PET-OMat-S (machine-learned potential) run on CdPt5Co4 [P4/mmm] finished: cell volume per atom = 14.3 Å³ per atom
SevenNet-0+D3(BJ) (machine-learned potential) run on PdO2F2 [P-1] finished: cell volume per atom = 12.4 Å³ per atom
DFT-PBEsol run on Al3Ga4Sb4As3 [R3m] finished: heat of formation = -0.20 eV atom⁻¹
RS-DDH run on C6H9AlF3NO [P21/c] finished: theoretical band-gap energy = 6.70 eV